Computed values

r2SCAN run on TlEuMnS3 (P2_1/m) finished: net magnetic moment μ = 0.0 μ_B/atom
r2SCAN run on SrCaLa2Pt (P4/mmm) finished: hyperbolic bandwidth = 0.00 eV, average imaginary part of the interband relative permittivity (800–2500 nm) = 28
r2SCAN run on lutetium pyrosilicate (P2_1/c) finished: CBM effective mass = 0.48 m_e
r2SCAN run on La2Zn2Ga (C2/m) finished: volume-normalized absorption cross section of a small nanosphere in water (400–700 nm) = 17 μm²/μm³, volume-normalized absorption cross section of a small nanosphere in water (700–1350 nm) = 5.0 μm²/μm³